Computed values

monoclinic strontium chromium ruthenium oxide (Sr₆CrRu₂O₁₂) [C2/m] by r2SCAN+U -> zz component of the Cr electric-field-gradient tensor in its principal axis system -1.71 ×10²¹ V/m², (Vxx − Vyy)/Vzz at the Cr site 0.04, magnitude of CQ(Cr) 6.21 MHz, highest nuclear quadrupole resonance frequency of chromium 3.11 MHz, zz component of the Ru electric-field-gradient tensor in its principal axis system -2.21 ×10²¹ V/m², (Vxx − Vyy)/Vzz at the Ru site 0.13